crystal  space group  functional  average distance d_avg from S to the 6 nearest atoms [Å]  average distance d_avg from Se to the 6 nearest atoms [Å]
monoclinic ordered Sn0.5Ge0.5Se0.125S0.125Te0.75  #6  DFT (PBEsol)  2.857  2.904
monoclinic ordered Ge0.5Sn0.5Se0.25S0.25Te0.5  #6  DFT (PBEsol)  2.902  2.927